Computed values

Task: estimate the DFT-PBEsol result for Al1 Ba2 Co1 [R3m, no. 160].
Answer: second-order elastic constant C13 5.71 GPa, second-order elastic constant C33 21.09 GPa, second-order elastic constant C44 2.69 GPa, Voigt-Reuss-Hill Poisson ratio ν_VRH 0.404, polycrystalline longitudinal sound velocity 2.221 km/s and v_t (polycrystal) 0.890 km/s

Q: What does DFT-PBEsol give for P2 Sc1 Ti1 [R-3m, no. 166]?
A: The second-order elastic constant C13 is 90.16 GPa, the second-order elastic constant C33 is 196.0 GPa, the second-order elastic constant C44 is 104.7 GPa, the Voigt-Reuss-Hill Poisson ratio ν_VRH is 0.245, the polycrystalline longitudinal sound velocity is 7.611 km/s and the v_t (polycrystal) is 4.423 km/s.

Q: What does DFT-PBEsol give for As1 Cl6 Li2 Tl1 [R-3, no. 148]?
A: The second-order elastic constant C13 is 9.89 GPa, the second-order elastic constant C33 is 28.49 GPa, the second-order elastic constant C44 is 6.95 GPa, the Voigt-Reuss-Hill Poisson ratio ν_VRH is 0.279, the polycrystalline longitudinal sound velocity is 3.105 km/s and the v_t (polycrystal) is 1.720 km/s.

Task: estimate the DFT-PBEsol result for Se5 Tl2 [I4/m, no. 87].
Answer: second-order elastic constant C13 11.12 GPa, second-order elastic constant C33 63.01 GPa, second-order elastic constant C44 6.34 GPa, Voigt-Reuss-Hill Poisson ratio ν_VRH 0.252, polycrystalline longitudinal sound velocity 2.301 km/s and v_t (polycrystal) 1.326 km/s